First-principles data

formula; space group; case; theory; remark; result
clean (110) facet of W; -; "reaction [C4H9O3P]H* + MoO2Cl2 → [C4H9O3P]MoOCl2(OH)* at a full inhibitor layer of butylphosphonic acid (bound by BuPO3H2 → PC4H10O3* + ½ H2; 5.4 per nm²), less one molecule per cell,, surface cell area 1.48 nm², p = 10 Pa"; transition-state theory on r2SCAN+rVV10; "not checked against measurements; from a constrained structure, not a true saddle; its electronic state is in doubt; the adsorbed precursor is ionized, so this holds only at about one per cell; the reference layer relaxed to a lower form; the top may be a constrained point on the way into the layer; with estimated vibrations"; "activation energy of the reaction from the adsorbed state, from the local Arrhenius slope at 400 °C 0.44 eV; log10 A (s⁻¹), reaction from the adsorbed state, 400 °C 12.2; log10 of the rate constant from the adsorbed state in s⁻¹ at 400 °C 8.9"
[Mn(NH3)3(H2O)3]²⁺ = [Mn(NH3)3(OH)(H2O)]⁺ + H2O + H⁺ (aqueous); -; -; ωB97M-V/SMD//B3LYP-D4 with no outer waters and a literature proton hydration energy; "this method missed its lab check; the method's mean absolute error on like measurements is 4.1 log units"; "pKa (25 °C) 10.3; ΔrG° at 25 °C 58.7 kJ/mol"
CH2C(CH)N* → CH2CCH* + N* on the Ni/Si-terminated NiSi(010) surface (lattice parameters b < a < c); -; -; harmonic transition-state theory on RPBE//rev-vdW-DF2; -; "lg(k_fwd/s⁻¹) at 200 °C 0.0; lg(k_fwd/s⁻¹) at 300 °C 2.4; lg(k_fwd/s⁻¹) at 400 °C 4.1; log10(k_rev/s⁻¹) at 300 °C, per site at unit coverages -5.3"
HfZrO4; Pc; Al on Hf's site next to interstitial H, polar orthorhombic phase, Hf and Zr in alternate (001) planes, charge -2; r²SCAN; such values missed their lab check; "initial-state O 1s core-level shift ΔEB with respect to the perfect crystal for the atom at 1.4 Å from the defect centre -0.44 eV; initial-state O 1s core-level shift ΔEB with respect to the perfect crystal for the atom at 1.6 Å from the defect centre -0.28 eV; initial-state O 1s core-level shift ΔEB with respect to the perfect crystal for the atom at 2.3 Å from the defect centre -0.78 eV; initial-state O 1s core-level shift ΔEB with respect to the perfect crystal for the atom at 2.4 Å from the defect centre -0.12 eV; initial-state O 1s core-level shift ΔEB with respect to the perfect crystal for the atom at 2.6 Å from the defect centre -0.43 eV; initial-state O 1s core-level shift ΔEB with respect to the perfect crystal for the atom at 3.0 Å from the defect centre -0.19 eV"
one Sn atom on free-standing graphene with a single C vacancy; -; where it lands; r2SCAN+rVV10; this method missed its lab check; out-of-plane distance from the center plane of the sheet 1.68 Å
diffusion of the interstitial O in bulk Al3Sc; -; -; RPBE; the same calculation in r2SCAN missed its lab check; barrier to migration 0.52 eV
diamond cubic Si; Fd-3m; Bi on Si's site next to S on Si's site, charge +1, atom: Si with 1 S at 2.30 Å and 3 Si at 2.34 to 2.37 Å, 2.3 Å from the defect; HSE06 ΔSCF on r2SCAN geometries; "such values missed their lab check; one k-point can split like atoms by about 0.3 eV; the frozen core may make Si's shifts 10 to 20% too large"; Si 2p BE shift vs. pristine crystal 1.22 eV
amorphous In-Ga-Zn-O (In:Ga:Zn = 4:2:3); -; "O atom (bonded to 4 In; 3.95 Å from the defect) at interstitial H (charge +1; as a hydroxyl; nearest metals Zn at 2.4 Å, Zn at 2.5 Å, Ga at 2.6 Å, In at 2.7 Å and In at 2.8 Å)"; r²SCAN; "such values missed their lab check; a learned potential made the glass"; "¹⁷O NMR quadrupolar coupling parameter C_Q -2.34 MHz; quadrupolar asymmetry 0.52"
insertion reaction TiF4 + SiH2 → Ti(SiH2F)F3 in the gas phase; -; -; ωB97X-D3(BJ); -; "length of the reacting Ti–F bond in the first reactant 1.74 Å; BO_Mayer(Ti–F) of the reacting bond in reactant 1 0.98; q(Ti) (Hirshfeld, reactant 1) 0.84 e"
the reaction CH3CH2CH3* → CH3CH2CH2* + H* on Si-terminated C54-TiSi2(111); -; -; optB88-vdW//rev-vdW-DF2; not checked against measurements; reaction energy E_rxn, non-interacting separate adsorbates 0.20 eV
gaseous SiF3(NHtBu)⁺; -; doublet, cation of: (tert-butylamino)trifluorosilane; ωB97X-D3(BJ); -; "center–ligand internuclear distance R(Si–F) 1.555 Å; silicon–nitrogen distance 1.797 Å; smallest ∠(F–Si–F) 112 °; θ_max(F–Si–F) 113 °; smallest ∠(F–Si–N) 104 °; widest angle at silicon between Si–F and Si–N bonds 107 °"
O at the Σ27 (115)[1-10] symmetric tilt grain boundary in fcc Cu; -; interstitial, 3.01 solute atoms per nm²; r²SCAN; may depend on the cell's size; "nearest-neighbour O–Cu spacing (minimum) 1.96 Å; Bader charge of the O solute -1.12 e; normal expansion relative to the clean grain boundary 0.20 Å"
monoclinic P21/c ZrO2 with 6.25% cation-site Sb doping and 1.56% of O sites vacant for charge compensation; -; relaxed lattice parameters and positions (zero stress), one Zr30Sb2O63 SQS, no configurational averaging; r2SCAN+rVV10; -; "Q_Bader(Sb), mean 2.03 e; Q_Bader(Zr), mean 2.68 e; Q_Bader(O), mean -1.34 e"
a-Si3N4 with 4.3 NH2/nm² and 4.3 NH/nm²; -; "reaction N-H* + RuCp2 → N-Ru(C5H5)* + CpH (RuCp2 = bis(cyclopentadienyl)ruthenium) at a full inhibitor layer of acetic acid (bound by AcOH + NH2* → C2H3O2* + NH3; 4.3 per nm²), less one molecule per cell,, surface cell area 1.16 nm², p = 10 Pa"; transition-state theory on r2SCAN+rVV10; "not checked against measurements; its edge-sharing tetrahedra may be unusually reactive; one patch of a glass that a learned potential made; the slab has a lower form; with estimated vibrations"; "log₁₀ of the net reaction rate per surface site (s⁻¹) at 150 °C, side reactions ignored -30.4; log₁₀ of the net reaction rate per surface site (s⁻¹) at 250 °C, side reactions ignored -24.7; log₁₀ of the net reaction rate per surface site (s⁻¹) at 350 °C, side reactions ignored -20.8"
amorphous In-Ga-Zn-O (In:Ga:Zn = 4:1:1); -; In atom (bonded to 6 O at 2.11 to 2.32 Å), quenched structure 3, no defects; HSE06 on r2SCAN geometries; "such values missed their lab check, which had only other elements; a learned potential made the glass"; indium-115 quadrupolar coupling C_Q -225 MHz
α-cristobalite SiO2(101) with 4.9 single silanols per nm²; -; "C atom (in a molecule with no bond to the surface; bonded to 3 H and N; one of 4 alike) of intact adsorbed SiMe2(NMe2)2, coverage 0.61 per nm²"; PBEsol ΔSCF on r2SCAN+rVV10 geometries; not checked against measurements; C 1s binding energy shift relative to C bonded to 3 H and one N in gas-phase SiMe2(NMe2)2 0.01 eV